Simulation summary

Q: What does DFT (r2SCAN) give for In2 Zr1 (space group I41/amd, tetragonal) (after r2SCAN structural relaxation)?
A: The mean Fermi velocity is 6.08 ×10⁵ m/s.

Q: What does r2SCAN + harmonic transition-state theory give for a Ge dangling bond (back-bonds to two Ge and one Si) near the interface of SiO2 on strain-relaxed Si0.25Ge0.75(001) (0.5 Å into the Si0.25Ge0.75 from interface 2, total charge 0, reaction: Ge-H → bare Ge + H in a nearby bond) (remark: one path at one site in one model; only H's modes are counted; no tunnelling; the same calculation in HSE06 missed its lab check)?
A: The kinetic isotope effect on the forward rate, hydrogen over deuterium (at 125 °C) is 1.8 and the kinetic isotope effect on the forward rate, hydrogen over deuterium (at 400 °C) is 1.6.